Calculated properties

1. Sc3Y3AsS5 (Cm): GGA-PBEsol bulk elastic modulus 100 GPa
2. InKF3 (R-3): GGA-PBEsol bulk elastic modulus 34 GPa
3. Al2ScAg3O6 (C2/m): GGA-PBEsol bulk elastic modulus 157 GPa
4. NbHf2CN2 (I4mm): PET-OMat-S (machine-learned potential) bulk elastic modulus 257 GPa
5. Zn2AuTi (F-43m): GGA-PBEsol bulk elastic modulus 138 GPa
6. Sc4FeZn3 (P4/mmm): MACE-MPA-0 (machine-learned potential) bulk elastic modulus 72 GPa
7. Hf2CuZn6 (P-3m1): GGA-PBEsol bulk elastic modulus 119 GPa
8. Cu5Ni2Pt (I4/mmm): GGA-PBEsol bulk elastic modulus 199 GPa